{"formula": "Ti₂AlN (titanium aluminum nitride)", "sg": "P4/nmm", "xc": "r2SCAN", "density ρ [g/cc]": 4.39, "decomposition energy (negative if stable) [meV atom⁻¹]": 153, "cohesive energy [eV/atom]": 5.57, "density of states at the Fermi level [per eV per atom]": 0.47, "experimental value": "Ti2AlN (211 MAX phase, P63/mmc): density 4.25 g/cm³"}